DFT results

MACE-MPA-0 (machine-learned potential) gives AgNaO4PTl (I-4) a formation enthalpy of -1.73 eV/atom.